* amorphous Al2O3 with 7.2 OH per nm², reaction [C5H7O2]* + Mo(MeCp)(CO)2(NO) → [C5H7O2]Mo(MeCp)(CO)(NO)* + CO (Mo(MeCp)(CO)2(NO) = dicarbonyl(methylcyclopentadienyl)(nitrosyl)molybdenum) at a full inhibitor layer of acetylacetone (enol) (bound by Hacac + OH* → C5H7O2* + H2O; 3.6 per nm²), less one molecule per cell,, 1.11 nm² cell: r²SCAN+rVV10 (remark: an unconfirmed saddle; one patch of a glass that a learned potential made; the slab has a lower form) r‡(Mo–O) for the reacting atoms 2.51 Å, r‡(Mo–C) for the reacting atoms 2.66 Å